Crystal	Space group	Theory	G [GPa]	E-modulus [GPa]	Poisson coefficient	Density [g/cm^3]	Incompressibility K [GPa]	Universal anisotropy factor AU
BaIrSi	Cmce, #64	DFT-r2SCAN	25.2	68.2	0.35	7.51	67.5	3.4
La8Mg	I4/mmm, #139	DFT-r2SCAN	11.3	29.5	0.30	5.90	25.0	3.0